{"formula": "short-circuited metal-ferroelectric-metal capacitor with (001)-oriented Pca21 ZrO₂ and CoAl(110) electrodes", "case": "8 cation layers thick, CsCl-type CoAl strained to match the film, abrupt interfaces, single domain, polarization referenced to cubic fluorite", "xc": "PBEsol on r²SCAN+rVV10 geometries", "remark": "not checked against measurements; the electrode is strained by up to 6.5%; sensitive to spin", "out-of-plane internal field E_int in the film (positive if parallel to the polarization) [MV/cm]": 4.1}
{"formula": "amorphous HfO₂ with 6.7 OH per 100 Å² of surface", "case": "reaction OH* + CF3C2H4SH → C3H4F3S* + H2O, simulation cell cross-section 1.19 nm²", "xc": "r²SCAN+rVV10", "remark": "one patch of a glass that a learned potential made", "H–O separation at the saddle point for the bond that forms [angstrom]": 1.24, "Hf–S separation at the saddle point for the bond that forms [angstrom]": 2.73, "S–H separation at the saddle point for the bond that breaks [angstrom]": 1.63, "TS imaginary frequency (lower bound) [cm-1]": 451}
{"formula": "aqueous conversion of [Ru(OH)3(H2O)3]⁺ (octahedral, triplet) to [Ru(OH)3(H2O)2]⁺ (trigonal bipyramidal, singlet)", "case": "balancing H2O in the liquid state", "xc": "PBE0-D3(BJ)/SMD//B3LYP-D4 with no outer waters", "remark": "not checked against measurements", "standard Gibbs energy change at 25 °C [kJ/mol]": -8.5}
{"formula": "aqueous ligand substitution [AsCl₂(OH)] + H⁺ + Cl⁻ → [AsCl₃] + H₂O", "xc": "ωB97M-V/C-PCM//B3LYP-D4 with no outer waters and a literature proton hydration energy", "remark": "not checked against measurements, and ωB97M-V/SMD's mean absolute error on binding constants is 8.1 log units", "decadic logarithm of K_eq at 25 °C": -4.3}
{"formula": "gas-phase dissociative electron attachment e⁻ + GaCl2(OPh) → GaCl2 + OPh⁻", "xc": "ωB97M-V//ωB97X-D3(BJ)", "remark": "not checked against measurements", "thermodynamic threshold energy at 0 K [eV]": 0.68}
{"formula": "am-Ga₂O₃", "case": "O atom (bonded to 3 Ga; 2.77 Å from the defect) at interstitial H (charge -1; as H on metal; nearest metals Ga at 1.5 Å, Ga at 3.0 Å, Ga at 3.1 Å, Ga at 3.1 Å and Ga at 3.2 Å)", "xc": "r2SCAN", "remark": "such values missed their lab check; a learned potential made the glass; usually not the lowest form at this charge", "C_Q (e²qQ/h) of ¹⁷O [MHz]": 4.69, "EFG asymmetry parameter η": 0.82}
{"formula": "SrPb3", "sg": "Pm-3m", "case": "r2SCAN structure", "xc": "PBEsol", "remark": "the lattice has imaginary phonons at 295 K in one or more functionals", "specific Sharvin conductance, (001) plane [×10¹⁵ S/m²]": 0.305, "specific Sharvin conductance, (110) plane [×10¹⁵ S/m²]": 0.314, "specific Sharvin conductance, (111) plane [×10¹⁵ S/m²]": 0.309}
{"formula": "amorphous SiO2 with 4.1 OH per nm²", "case": "bis(ethylcyclopentadienyl)ruthenium adsorbed on a full inhibitor layer of 1,3-diisopropylimidazol-2-ylidene (bound by IiPr + H* → C9H17N2*; 0.7 per nm²), 1.45 nm² cell", "xc": "transition-state theory on ωB97M-V//r²SCAN+rVV10", "remark": "not checked against measurements; one patch of a glass that a learned potential made; the slab has a lower form; with estimated vibrations", "molecular desorption activation energy from the local Arrhenius slope at 250 °C [eV]": 0.87, "log10[k_des,mol (s⁻¹)] at 150 °C": 7.9, "log10[k_des,mol (s⁻¹)] at 250 °C": 9.9, "log10[k_des,mol (s⁻¹)] at 350 °C": 11.2}
{"formula": "the gas-phase dissociative ionization e⁻ + Zn(allyl)Me → ZnMe + allyl⁺ + 2 e⁻", "xc": "PBE0-D3(BJ)//ωB97X-D3(BJ)", "remark": "not checked against measurements", "thermodynamic threshold energy at 0 K [eV]": 10.50}
{"formula": "adlayer of CH₃CH(CH₃)O on Al-terminated γ-TiAl(110)", "case": "cell cross-section 1.37 nm^2", "xc": "rev-vdW-DF2", "remark": "not checked against measurements", "mean energy of formation per adspecies at a surface density of 0.7 nm⁻², relative to CH₄(g), H₂O(g) and H₂(g) [eV]": 0.62, "mean energy of formation per adspecies at a surface density of 1.5 nm⁻², relative to CH₄(g), H₂O(g) and H₂(g) [eV]": 0.64, "mean energy of formation per adspecies at a surface density of 2.2 nm⁻², relative to CH₄(g), H₂O(g) and H₂(g) [eV]": 0.65, "mean energy of formation per adspecies at a surface density of 2.9 nm⁻², relative to CH₄(g), H₂O(g) and H₂(g) [eV]": 0.67, "mean energy of formation per adspecies at a surface density of 3.7 nm⁻², relative to CH₄(g), H₂O(g) and H₂(g) [eV]": 0.66, "mean energy of formation per adspecies at a surface density of 4.4 nm⁻², relative to CH₄(g), H₂O(g) and H₂(g) [eV]": 0.66}
{"formula": "the gas-phase reaction SnCl3(OiPr) → SnCl3(OH) + propene", "xc": "CCSD(T)//PBE0-D3(BJ)", "remark": "not checked against measurements", "reaction enthalpy ΔH_r at T = 298 K [kJ/mol]": 64.8}
{"formula": "splitting of a free SnH(OH)₃ molecule into neutral Sn(OH)₃ and H fragments", "xc": "B2GP-PLYP-D3(BJ)//ωB97X-D3(BJ)", "remark": "not checked against measurements", "bond dissociation energy (BDE) at 0 K [eV]": 2.96}
{"formula": "a 4-atom In cluster on Co(0001)", "case": "unreacted with the surface", "xc": "RPBE", "remark": "the same calculation in r2SCAN+rVV10 missed its lab check", "energy of the heaped or upright form less the flat-lying form [eV]": 0.63}
{"formula": "B-substituted wurtzite AlN (8.33% cation-site substitution)", "case": "(0001)-oriented film at +2% biaxial strain, single Al₄₄B₄N₄₈ special quasirandom structure", "xc": "r²SCAN+rVV10", "ρ [g/cm^3]": 3.216, "effective polar phonon frequency normal to the c axis [cm-1]": 630, "effective polar phonon frequency for E ∥ c [cm-1]": 599}
{"formula": "amorphous In-Ga-Zn-O (In:Ga:Zn = 1:2:1)", "case": "O atom (bonded to 3 Ga; to 3 Ga and 1 Zn without the defect; 3.97 Å from the defect) at interstitial H (charge +1; as a hydroxyl; nearest metals Zn at 2.3 Å, Ga at 2.5 Å, In at 2.7 Å, Zn at 2.8 Å and Ga at 3.0 Å)", "xc": "HSE06 on r²SCAN geometries", "remark": "such values missed their lab check; a learned potential made the glass; includes a lasting rearrangement of the glass", "C_Q (e²qQ/h) of ¹⁷O [MHz]": 6.15}
{"formula": "silicon-I", "case": "Li at an interstitial site next to a substitutional B dopant, charge 0, C3v symmetry, local vibrational mode: the highest of 2, mainly a stretch of Si-B", "xc": "r2SCAN", "change in harmonic wavenumber when the defect's boron-11 atom is replaced by boron-10 [cm-1]": 26.3, "change in harmonic vibrational wavenumber on substituting ⁶Li for ⁷Li in the defect [cm-1]": 3.2, "harmonic frequency shift on substituting ³⁰Si for ²⁸Si at a neighboring site 2.09 Å from the defect B atom [cm-1]": -2.0}
{"formula": "Al₂Hf₃", "sg": "#136", "xc": "rev-vdW-DF2", "remark": "not checked against measurements", "harmonic ΔG of formation at 200 °C [eV atom⁻¹]": -0.313, "harmonic ΔG of formation at 300 °C [eV atom⁻¹]": -0.310, "harmonic ΔG of formation at 400 °C [eV atom⁻¹]": -0.308}
{"formula": "(0001) facet of LaF₃", "case": "reaction LaCl2* + F* + HCl(g) → LaCl3* + HF(g) at a top La atom (originally bonded to 9 F), 1.33 nm^2 surface supercell", "xc": "r²SCAN+rVV10", "remark": "not checked against measurements", "ΔE_uptake of the ligand [eV]": -0.12}
{"formula": "amorphous Si4O5N2", "case": "one CO molecule", "xc": "rev-vdW-DF2 on r²SCAN+rVV10 geometries", "remark": "not checked against measurements; a learned potential made the glass; for the intact gas, which may also react with the glass; in some cells a lower site may be missing", "overall diffusion barrier along the optimal minimum-energy path (MEP) through the glass, referenced to the lowest-energy site (5-cell median) [eV]": 1.85}
{"formula": "wurtzite gallium(III) nitride", "case": "Ga-site Si next to Ga-site Li, charge -1, Cs symmetry, local vibrational mode: the 2nd highest of 5 found about its light atoms, mainly a stretch of N-Si", "xc": "PBEsol at r²SCAN's lattice", "remark": "further local modes may be missing; may lie within the host's longitudinal optical band", "harmonic wavenumber ν̃ [cm-1]": 742}
{"formula": "4H-silicon carbide", "case": "vacancy on the C sublattice next to Si-site Al, 4H polytype, charge 0, spin 1/2, on the hexagonal site of C and the quasi-cubic site of Si, about Cs symmetry, nucleus: Si with 3 C at 1.87 to 1.90 Å, 3.22 Å from the atom with the most spin, mean of 2 alike", "xc": "r²SCAN on HSE06 geometries", "remark": "the isotropic part lacks core polarization", "Fermi-contact hyperfine coupling a for silicon-29 [MHz]": -81.8, "²⁹Si anisotropic HFCC A_aniso (A∥ = A_iso + 2A_aniso) [MHz]": -10.7}
{"formula": "SiH₂OC(CH₃)(CHC(CH₃)(O))(a) fragmentation to acac(a) + SiH₂(a) on (111)-oriented NiSi₂ with a terminating layer of Si", "case": "acac: acetylacetonate", "xc": "harmonic transition-state theory on r²SCAN+rVV10//rev-vdW-DF2", "remark": "the same calculation in rev-vdW-DF2 missed its lab check on barriers", "lg(k_fwd/s⁻¹) at 200 °C": 1.3, "lg(k_fwd/s⁻¹) at 300 °C": 3.7, "lg(k_fwd/s⁻¹) at 400 °C": 5.4, "log10(k_rev/s⁻¹) at 300 °C, per site at unit coverages": 7.7}
{"formula": "amorphous Ga-Zn oxide (Ga:Zn = 1:1)", "case": "O atom (neighbours Ga at 1.83 Å (which has 4 O), Zn at 1.93 Å (4 O), Zn at 1.97 Å (5 O)), defect-free, quenched sample 1", "xc": "r²SCAN ΔSCF", "remark": "not checked against measurements; a learned potential made the glass", "XPS chemical shift ΔE_b of the O 1s level relative to its mean in the defect-free film [eV]": -0.32}
{"formula": "TiSi₂ (titanium disilicide)", "sg": "#70", "case": "substrate-free layer, 0.5 nm thick, parallel to the (111) plane, 8-atomic-layer slab, Si termination on both sides, each truncated 0.28 Å above the underlying Si layer, axes chosen so that a < b < c", "xc": "RPBE on rescaled r²SCAN geometries", "remark": "this method missed its lab check on elements' work functions; partly reconstructed from the ideal cut", "work function [eV]": 4.62}